Computed values

crystal, system, functional, remark, enthalpy at 298 K relative to the separated reactants [kJ/mol]
the product complex of the gas-phase ligand exchange AlH(CH3)2 + TiCl4 → AlH(CH3)Cl + Ti(CH3)Cl3, singlet, PBE0-D3(BJ)//ωB97X-D3(BJ), not checked against measurements, -88.2
an intermediate of the gas-phase silylation IrCl(CO)3 + SiHCl3 → Ir(SiCl3)(CO)3 + HCl, "singlet, whose only reacting bonds are the old Ir-Cl and the new Ir-Si", PBE0-D3(BJ)//ωB97X-D3(BJ), not checked against measurements, -75.8
reactant complex of the gas-phase abstraction Ir(cod)Cp + CH3 → Ir(cyclo[CH2CH2CHCHCH2CHCHCH])Cp + CH4, "doublet; cod: 1,5-cyclooctadiene", ωB97M-V//ωB97X-D3(BJ), not checked against measurements, -7.1
the reactant complex of the gas-phase abstraction MoH2(EtCp)2 + CH3 → MoH2(cyclo[C(CH2CH2)CHCHCHCH])(EtCp) + CH4, doublet, PW6B95-D3(BJ)//ωB97X-D3(BJ), not checked against measurements, -2.8
the product complex of the gas-phase ligand exchange MoCp2Cl2 + Al(CH3)3 → Mo(CH3)Cp2Cl + Al(CH3)2Cl, singlet, PW6B95-D3(BJ)//ωB97X-D3(BJ), not checked against measurements; spin-contaminated, -165.2
reactant complex of the gas-phase reaction MoH2Cp2 + Si(OOH)(OSiH3)3 → MoH(OOSi(OSiH3)3)Cp2 + H2, singlet; second reactant: a molecular model of a hydroperoxide; surface modeled: silica, ωB97M-V//ωB97X-D3(BJ), not checked against measurements, -55.8
intermediate in the gas-phase exchange of ligands between TaH(CH3)2Cl2 and BH3 to give TaH2(CH3)Cl2 and BH2CH3, "singlet state, old and new bonds both present", ωB97M-V//ωB97X-D3(BJ), not checked against measurements, -147.7
reactant adduct in the vapor-phase protolysis step Mo(OH)2Cl3 + H2O → Mo(OH)3Cl2 + HCl, spin doublet, r²SCAN-D4//ωB97X-D3(BJ), not checked against measurements, -62.7